Computed values

We ran DFT-r2SCAN on the In_Al defect (site 7 of 8) in Al12 Hf3 Sc1 (No. 99) (1 of 24 replaced) (remark: doubtful: it includes the strain energy of another functional's geometry) and found that its ΔE_sub is 0.44 eV.
When the Si_P defect (site 2 of 4) in As1 Ga2 In3 P4 (No. 8) (1 of 12 replaced) is calculated with RPBE (remark: doubtful: it includes the strain energy of another functional's geometry), the ΔE_sub is 1.44 eV.
We ran DFT (LDA) on the Ga_Sn defect in Cd1 Sb2 Sn1 (No. 160) (1 of 7 replaced) (remark: doubtful: it includes the strain energy of another functional's geometry) and found that its ΔE_sub is -0.20 eV.
When Ir substituting for Pt (12-fold site) in Pt5HgP (P4/mmm) (1 in 20) is calculated with MACE-MPA-0 (machine-learned potential), the ΔE_sub is 1.15 eV.
We ran DFT-PBEsol on the In_Si defect (site 2 of 3) in Ge1 Si3 (No. 25) (+1% biaxial strain in the (100) plane (cubic {110}), 1 in 24 substituted) (remark: doubtful) and found that its ΔE_sub is 1.06 eV.
When the N_O defect (5-fold site) in O5 Ti4 (No. 87) (1 of 20 replaced) is calculated with r2SCAN+D3(BJ)-ATM (remark: doubtful: it includes the strain energy of another functional's geometry), the ΔE_sub is 1.45 eV.
When a Hg-on-Sc substitution in a sheet of GeSc2Te4 (on 1 of 8 sublattice sites) is calculated with MACE-MPA-0 (machine-learned potential), the ΔE_sub is 2.27 eV.
We ran rVV10 on the In_Sn defect in Cd1 Se1 Sn1 Te1 (No. 160) (1 of 7 replaced) and found that its ΔE_sub is 0.02 eV.
We ran DFT-PBEsol on the Sb_Te defect (next to 3 Hg and 1 Mg) in Hg1 Mg1 Se1 Te1 (No. 160) (1 of 8 replaced) and found that its ΔE_sub is 0.97 eV.
We ran DFT-PBEsol on the Ti_Hf defect (next to 6 N) in C1 Hf4 N3 (No. 221) (1 of 16 replaced) and found that its ΔE_sub is 0.38 eV.
When the S_N defect (site 4 of 6) in Al1 Ga1 In4 N6 (No. 156) (1 of 18 replaced) is calculated with DFT (LDA) (remark: doubtful: it includes the strain energy of another functional's geometry), the ΔE_sub is 0.89 eV.
When the Sb_Si defect in alpha-cristobalite SiO2 (No. 92) (1 of 8 replaced) is calculated with DFT-PBE (remark: doubtful), the ΔE_sub is 5.99 eV.
We ran PET-OMat-S (machine-learned potential) on Zn substituting for Si in VCoSi (F-43m) (1 in 8) and found that its ΔE_sub is 2.36 eV.
When the P_As defect (next to 1 Ga and 3 In) in CuPt-ordered InGaAs2 (1 of 14 replaced) is calculated with DFT-PBEsol, the ΔE_sub is -0.12 eV.
We ran DFT-PBEsol on In substituting for Sn (next to 1 Ge and 3 Si) in Sn2GeSi (R3m) (1 in 14) (remark: doubtful) and found that its ΔE_sub is 0.30 eV.
When the Sb_Zr defect (site 1 of 2) in Ge1 O8 Zr3 (No. 65) (1 of 12 replaced) is calculated with DFT-PBE (remark: doubtful: it includes the strain energy of another functional's geometry), the ΔE_sub is 6.64 eV.
We ran DFT-PBE on the P_Si defect (site 2 of 4) in C3 Mo1 Si2 (No. 156) (1 of 16 replaced) and found that its ΔE_sub is 0.11 eV.
We ran RPBE on the Nb_Ti defect in O6 Pb1 Sr1 Ti2 (No. 107) (1 of 6 replaced) (remark: doubtful: it includes the strain energy of another functional's geometry) and found that its ΔE_sub is 1.62 eV.
We ran DFT-PBEsol on the Al_Sc defect in N2 Sc1 Ti1 (No. 123) (1 of 8 replaced) and found that its ΔE_sub is 1.81 eV.
When Fe substituting for V in VPt3 (Pm-3m) (1 in 8) is calculated with DFT-r2SCAN (remark: doubtful: it includes the strain energy of another functional's geometry), the ΔE_sub is 0.84 eV.
When the Mn_Li defect in H1 Li1 O1 (No. 129) (1 of 16 replaced) is calculated with vdW-DF-cx (remark: doubtful: it includes the strain energy of another functional's geometry), the ΔE_sub is 3.98 eV.
We ran DFT-PBEsol on Ta substituting for Ir in CaIrO3 (Cmcm) (1 in 6) and found that its ΔE_sub is -6.76 eV.
When the Ga_Ge defect in Ge1 Si2 (No. 164) (+1% biaxial strain in the (0001) plane (cubic {111}), 1 in 8 substituted) is calculated with DFT-PBEsol, the ΔE_sub is 0.47 eV.
We ran SevenNet-l3i5 (machine-learned potential) on the Sb_Bi defect in Bi1 In1 Ir1 (No. 216) (1 of 8 replaced) and found that its ΔE_sub is -0.47 eV.